Calculated properties

Crystal; Symmetry; Functional; Result
CoO8S2Sr; R-3; r2SCAN+U; "ρ_calc 3.99 g/cm^3; energy above the convex hull of competing phases 24 meV/atom"
Tb2NiZnGe2H4; P-6m2; DFT (r2SCAN); "ρ_calc 8.08 g/cm^3; density of states at the Fermi level 0.018 per eV per atom"